Calculated properties

crystal & space group & system & functional & result & measured \\
\hline
NiTe & - & ultrathin sheet & vdW-DF2 & formation energy 0.0 eV per atom & - \\
Sr$_2$H$_2$O$_2$ClBr & P3m1 & - & DD-RSH-CAM & onset of strong absorption (10 per μm) 8.616 eV; reflectance at 589 nm 5.426 %; refractive index at 589 nm 1.607; extinction coefficient at 589 nm 0.000; refractive index at 193 nm 1.768; extinction coefficient at 193 nm 0.000 & - \\
Ni$_2$Sn$_2$Al & P-3m1 & - & vdW-DF2 & density of states within about 0.4 eV of the Fermi level 0.484 states/eV per atom & - \\
α-VIr & Cmmm & - & r2SCAN+SOC & density of states within about 0.4 eV of the Fermi level 0.648 states/eV per atom & - \\
ZrNbMo$_2$Ge$_2$ & Pmn2$_1$ & - & HISS & density of states within about 0.4 eV of the Fermi level 0.428 states/eV per atom & - \\
Mn$_2$Co$_4$AlGe & P4/mmm & superlattice period 1 + 1 & PBEsol+DMFT & largest lasting moment of a d shell in the paramagnet 3.323 μB; largest instantaneous moment of a d shell 3.522 μB & - \\
2H-WTe2 & P63/mmc & - & r2SCAN+rVV10 & volume 26 Å³ per atom & - \\
Ta$_4$CuGa & I422 & - & MACE-MPA-0 (machine-learned potential) & bulk modulus 184 GPa & - \\
ZnSiP2 & R3m & - & GGA-PBEsol & density of states within about 0.4 eV of the Fermi level 0.162 states/eV per atom & - \\
AuIn$_2$Sn$_2$Sb & P2/m & superlattice period 1 + 1 & HSE06 hybrid DFT & calculated band gap 0.0 eV & - \\
HfZrSi$_2$Se$_8$ & I-4 & - & vdW-DF-C09 & calculated band gap 0.0 eV & - \\
Al$_2$Se$_3$ & Imm2 & - & AFQMC & cohesive energy 4.046 eV/atom & Al2Se3 (phase not stated): cohesive energy 3.93 eV per atom (heats of formation) \\